Calculations on the intermediate in the aqueous cleavage of the Cd-Te bond of Cd(OH)(H2O)2-TeH (a cluster model of CdTe) by H3PO4 (3 further explicit waters, etchant at 1 mol/L, a path on which the metal first binds the new group; at this point: with the bond whole and a new group other than water on the metal) with ωB97M-V/SMD//B3LYP-D4 yield a Cd(central)–Te(leaving) Wiberg index of 0.55, a charge of the central Cd in Knizia's intrinsic atomic orbital scheme of 1.40 e and an intrinsic atomic orbital (IAO) charge of the departing tellurium of -0.59 e.